{"compound": "tetragonal MgSr₅N₂Sb₂", "space_group": "I4/mmm", "method": "PET-OMat-S+D3(BJ) (machine-learned potential)", "bulk modulus [GPa]": 52}
{"compound": "cubic RhTi₃", "space_group": "Fm3̄m", "method": "PBEsol", "remark": "not the ground state", "bulk modulus [GPa]": 155}
{"compound": "monoclinic barium orthothiosilicate", "space_group": "P2₁/m", "method": "PET-OMat-S (machine-learned potential)", "bulk modulus [GPa]": 26}
{"compound": "tetragonal Ga₄InP₃As₂", "space_group": "I4̄m2", "method": "HSE06", "bulk modulus [GPa]": 77}